Calculated properties

formula & symmetry & method & calculated smallest vertical gap relative to the band gap E$_g$, both from DD-RSH-CAM [eV] \\
\hline
BiInTe$_3$ & P3m1 & DD-RSH-CAM with spin-orbit coupling & 0.21 \\
Ca$_2$C$_3$ & C2/m & DD-RSH-CAM & 0.23 \\
BaP$_3$ & P2$_1$/c & DD-RSH-CAM with spin-orbit coupling & 0.11 \\
KZnP & P6$_3$/mmc & DD-RSH-CAM with spin-orbit coupling & 0.00 \\
alpha-LiAlH$_4$ & - & DD-RSH-CAM & 0.28 \\